formula  symmetry  method  result
Ga$_{3}$RhCa$_{2}$  R-3m, no. 166  DFT (r2SCAN)  interband part of Im ε(ω) at a photon energy of 0.5 eV 86; interband part of Im ε(ω) at a photon energy of 0.75 eV 44; interband part of Im ε(ω) at a photon energy of 1 eV 26; interband part of Im ε(ω) at a photon energy of 1.25 eV 27; interband part of Im ε(ω) at a photon energy of 1.5 eV 19; interband part of Im ε(ω) at a photon energy of 2 eV 12
LaGeI  P-3m1  r2SCAN+rVV10  interband part of Im ε(ω) at a photon energy of 3 eV 7.1; interband part of Im ε(ω) at a photon energy of 5 eV 8.4
Zn$_{4}$Au$_{3}$Pt$_{2}$  C2/m, no. 12  DFT (r2SCAN)  interband part of Im ε(ω) at a photon energy of 3 eV 8.9; interband part of Im ε(ω) at a photon energy of 5 eV 6.2
YCoAl11  C2/m  DFT (r2SCAN)  interband part of Im ε(ω) at a photon energy of 3 eV 20; interband part of Im ε(ω) at a photon energy of 5 eV 5.4
InAuNb$_{4}$C$_{2}$  P-6m2, no. 187  DFT (r2SCAN)  interband part of Im ε(ω) at a photon energy of 3 eV 17; interband part of Im ε(ω) at a photon energy of 5 eV 11
Ga$_{4}$Ni$_{2}$La$_{3}$  C2/m, no. 12  DFT (r2SCAN)  interband part of Im ε(ω) at a photon energy of 0.5 eV 49; interband part of Im ε(ω) at a photon energy of 0.75 eV 46; interband part of Im ε(ω) at a photon energy of 1 eV 44; interband part of Im ε(ω) at a photon energy of 1.25 eV 33; interband part of Im ε(ω) at a photon energy of 1.5 eV 27; interband part of Im ε(ω) at a photon energy of 2 eV 17
AuSrGe  Pmmm, no. 47  DFT (r2SCAN)  interband part of Im ε(ω) at a photon energy of 0.5 eV 19; interband part of Im ε(ω) at a photon energy of 0.75 eV 13; interband part of Im ε(ω) at a photon energy of 1 eV 14; interband part of Im ε(ω) at a photon energy of 1.25 eV 19; interband part of Im ε(ω) at a photon energy of 1.5 eV 17; interband part of Im ε(ω) at a photon energy of 2 eV 14
La2IrPdSi4  Amm2  DFT (r2SCAN)  interband part of Im ε(ω) at a photon energy of 0.5 eV 47; interband part of Im ε(ω) at a photon energy of 0.75 eV 32; interband part of Im ε(ω) at a photon energy of 1 eV 23; interband part of Im ε(ω) at a photon energy of 1.25 eV 19; interband part of Im ε(ω) at a photon energy of 1.5 eV 15; interband part of Im ε(ω) at a photon energy of 2 eV 15
CaPtAl11  C2/m  DFT (r2SCAN)  interband part of Im ε(ω) at a photon energy of 3 eV 13; interband part of Im ε(ω) at a photon energy of 5 eV 4.1
B2CRh2Sm  I4/mmm  DFT (r2SCAN)  interband part of Im ε(ω) at a photon energy of 0.5 eV 25; interband part of Im ε(ω) at a photon energy of 0.75 eV 27; interband part of Im ε(ω) at a photon energy of 1 eV 23; interband part of Im ε(ω) at a photon energy of 1.25 eV 21; interband part of Im ε(ω) at a photon energy of 1.5 eV 18; interband part of Im ε(ω) at a photon energy of 2 eV 17
Y2Pd3P  Fmmm  DFT (r2SCAN)  interband part of Im ε(ω) at a photon energy of 0.5 eV 48; interband part of Im ε(ω) at a photon energy of 0.75 eV 40; interband part of Im ε(ω) at a photon energy of 1 eV 33; interband part of Im ε(ω) at a photon energy of 1.25 eV 30; interband part of Im ε(ω) at a photon energy of 1.5 eV 25; interband part of Im ε(ω) at a photon energy of 2 eV 20
Ag2Ga5  C2/m  DFT (r2SCAN)  interband part of Im ε(ω) at a photon energy of 0.5 eV 115; interband part of Im ε(ω) at a photon energy of 0.75 eV 75; interband part of Im ε(ω) at a photon energy of 1 eV 57; interband part of Im ε(ω) at a photon energy of 1.25 eV 51; interband part of Im ε(ω) at a photon energy of 1.5 eV 42; interband part of Im ε(ω) at a photon energy of 2 eV 26